{"formula": "V_O+Cl near the SiO2/Si0.75Ge0.25(001) interface, with the Si0.75Ge0.25 strained to Si", "case": "z = 0.3 Å into Si0.75Ge0.25, with z = 0 at interface 1", "xc": "HISS", "remark": "one site in one model; a metastable level in HSE06; the same calculation in HSE06 missed its lab check", "(+1/0) charge transition level above the VBM of Si0.75Ge0.25 [eV]": 1.13, "(0/-1) charge transition level above the VBM of Si0.75Ge0.25 [eV]": 1.15}
{"formula": "Se on Si's site near the interface of pseudomorphic Si0.75Ge0.25 on Si(001)", "case": "Δz = 2.0 Å into Si from interface 1, site with coordination 4 (all Si)", "xc": "DFT-HSE06", "remark": "one site in one model; this method missed its lab check", "(+2/+1) charge transition level above the VBM of Si0.75Ge0.25 [eV]": 0.28, "E_CBM(Si0.75Ge0.25) − ε(+2/+1) [eV]": 0.63, "E(+2/+1) − E_V, with E_V of Si [eV]": 0.54, "E_c − E(+2/+1), Si [eV]": 0.59, "(+1/0) charge transition level above the VBM of Si0.75Ge0.25 [eV]": 0.64, "E_CBM(Si0.75Ge0.25) − ε(+1/0) [eV]": 0.27}
{"formula": "Ge vacancy near the interface of HfO2/SiO2 on Si0.75Ge0.25(001) pseudomorphically strained to Si", "case": "4.5 Å deep in Si0.75Ge0.25, measured from interface 4 (lower (001) face of Si0.75Ge0.25 against SiO2), 1 Ge + 3 Si neighbours", "xc": "HISS", "remark": "one site in one model; one charge is only metastable; a nearby site is lower; a lower state of another sort isn't counted; not converged with the cell's size; the same calculation in HSE06 missed its lab check", "(+2/+1) charge transition level above the VBM of Si0.75Ge0.25 [eV]": -0.27}